Calculated properties

| compound | symmetry | case | theory | result |
|---|---|---|---|---|
| trigonal Hf2ZrC2N | P3m1, #156 | (11-20) surface, film thickness 8.1 Å | r2SCAN meta-GGA | mean nearest-neighbor separation 2.203 angstrom; slab thickness d between the centres of the outermost atoms 6.474 angstrom; separation of the closest pair of atoms 2.141 angstrom |
| Sc2Ni3Zn | P63/mmc | (10-10) surface, 4.3 Å film | r2SCAN meta-GGA | mean nearest-neighbor separation 2.435 angstrom; slab thickness d between the centres of the outermost atoms 3.127 angstrom; separation of the closest pair of atoms 2.288 angstrom |
| tetragonal Sc3PdNi2 | P4/mmm, #123 | (110) surface, film thickness 8.9 Å | r2SCAN meta-GGA | mean nearest-neighbor separation 2.610 angstrom; slab thickness d between the centres of the outermost atoms 6.889 angstrom; separation of the closest pair of atoms 2.490 angstrom |
| cubic Ba2MgSeO6 | Fm-3m, #225 | (110) surface, film thickness 8.4 Å | HSE06 hybrid DFT | mean nearest-neighbor separation 2.002 angstrom; slab thickness d between the centres of the outermost atoms 7.996 angstrom; separation of the closest pair of atoms 1.692 angstrom |
| orthorhombic BaNiGe | Pnma, #62 | (100) surface, film thickness 8.8 Å | r2SCAN meta-GGA | mean nearest-neighbor separation 2.574 angstrom; slab thickness d between the centres of the outermost atoms 7.338 angstrom; separation of the closest pair of atoms 2.276 angstrom |
| V2W | P63/mmc | (10-10) surface, 12.7 Å film | r2SCAN meta-GGA | mean nearest-neighbor separation 2.504 angstrom; slab thickness d between the centres of the outermost atoms 11.58 angstrom; separation of the closest pair of atoms 2.111 angstrom |
| Fr2Ni3S4 | Fmmm | (110) surface, 5.1 Å film | r2SCAN meta-GGA | mean nearest-neighbor separation 2.430 angstrom; slab thickness d between the centres of the outermost atoms 4.776 angstrom; separation of the closest pair of atoms 2.080 angstrom |
| hexagonal Sc3GaO | P6_3/mmc, #194 | (10-10) surface, film thickness 21.0 Å | r2SCAN meta-GGA | mean nearest-neighbor separation 2.361 angstrom; slab thickness d between the centres of the outermost atoms 19.53 angstrom; separation of the closest pair of atoms 2.188 angstrom |
| SrNi2Sb2 | P4/nmm | (100) surface, 6.7 Å film | r2SCAN meta-GGA | mean nearest-neighbor separation 2.651 angstrom; slab thickness d between the centres of the outermost atoms 4.979 angstrom; separation of the closest pair of atoms 2.439 angstrom |
| orthorhombic LaZn4 | Cmcm, #63 | (100) surface, film thickness 6.2 Å | r2SCAN meta-GGA | mean nearest-neighbor separation 2.617 angstrom; slab thickness d between the centres of the outermost atoms 5.575 angstrom; separation of the closest pair of atoms 2.431 angstrom |
| orthorhombic RbUAuTe3 | Cmcm, #63 | (110) surface, film thickness 12.5 Å | DFT (PBEsol) | mean nearest-neighbor separation 2.898 angstrom; slab thickness d between the centres of the outermost atoms 11.29 angstrom; separation of the closest pair of atoms 2.642 angstrom |
| hexagonal TaMnGe | P-62m, #189 | (10-10) surface, film thickness 11.1 Å | DFT (PBEsol) | mean nearest-neighbor separation 2.470 angstrom; slab thickness d between the centres of the outermost atoms 9.949 angstrom; separation of the closest pair of atoms 2.356 angstrom |
| orthorhombic CuBiSF2 | Cmcm, #63 | (100) surface, film thickness 7.7 Å | HSE06 hybrid DFT | mean nearest-neighbor separation 2.183 angstrom; slab thickness d between the centres of the outermost atoms 6.654 angstrom; separation of the closest pair of atoms 2.153 angstrom |
| TaW2Mo | Imm2 | (010) surface, 4.5 Å film | r2SCAN meta-GGA | mean nearest-neighbor separation 2.641 angstrom; slab thickness d between the centres of the outermost atoms 2.413 angstrom; separation of the closest pair of atoms 2.584 angstrom |
| rhombohedral MgYSc2Zn4 | R-3m, #166 | (10-10) surface, film thickness 5.4 Å | r2SCAN meta-GGA | mean nearest-neighbor separation 2.755 angstrom; slab thickness d between the centres of the outermost atoms 4.836 angstrom; separation of the closest pair of atoms 2.610 angstrom |
| Pt4Ni3Ga | I4/mmm | (100) surface, 3.8 Å film | DFT (PBEsol) | mean nearest-neighbor separation 2.515 angstrom; slab thickness d between the centres of the outermost atoms 2.278 angstrom; separation of the closest pair of atoms 2.458 angstrom |
| rhombohedral MgHf2C | R3m, #160 | (11-20) surface, film thickness 4.9 Å | r2SCAN meta-GGA | mean nearest-neighbor separation 2.387 angstrom; slab thickness d between the centres of the outermost atoms 3.143 angstrom; separation of the closest pair of atoms 2.122 angstrom |
| SrPd2Sb2 | - | (100) slab, t ≈ 14 Å, outermost Pd atoms replaced with Ni | DFT (PBEsol) | mean nearest-neighbor separation 2.718 angstrom; geometric thickness (center to center of the outermost atoms) 11.95 angstrom; nearest-neighbor distance between a substituted site and the rest of the film 2.443 angstrom |
| tetragonal ordered Sc0.2In0.8N | I4/m, #87 | (100) surface, film thickness 14.6 Å | r2SCAN meta-GGA | mean nearest-neighbor separation 2.231 angstrom; slab thickness d between the centres of the outermost atoms 13.99 angstrom; separation of the closest pair of atoms 2.135 angstrom |
| orthorhombic PtPd5GeSi2 | Amm2, #38 | (010) surface, film thickness 11.2 Å | r2SCAN meta-GGA | mean nearest-neighbor separation 2.399 angstrom; slab thickness d between the centres of the outermost atoms 9.565 angstrom; separation of the closest pair of atoms 2.324 angstrom |
| trigonal Rh2Au3Zn4 | P-3m1, #164 | (10-10) surface, film thickness 14.8 Å | r2SCAN meta-GGA | mean nearest-neighbor separation 2.562 angstrom; slab thickness d between the centres of the outermost atoms 13.60 angstrom; separation of the closest pair of atoms 2.464 angstrom |
| TaCoCuAl | F-43m | (110) surface, 6.3 Å film | r2SCAN meta-GGA | mean nearest-neighbor separation 2.462 angstrom; slab thickness d between the centres of the outermost atoms 4.649 angstrom; separation of the closest pair of atoms 2.389 angstrom |
| orthorhombic Sc2Pd2Ga | Immm, #71 | (100) surface, film thickness 6.4 Å | r2SCAN meta-GGA | mean nearest-neighbor separation 2.606 angstrom; slab thickness d between the centres of the outermost atoms 4.270 angstrom; separation of the closest pair of atoms 2.535 angstrom |
| hexagonal TaRuGe | P-6m2, #187 | (11-20) surface, film thickness 6.4 Å | r2SCAN meta-GGA | mean nearest-neighbor separation 2.540 angstrom; slab thickness d between the centres of the outermost atoms 4.959 angstrom; separation of the closest pair of atoms 2.397 angstrom |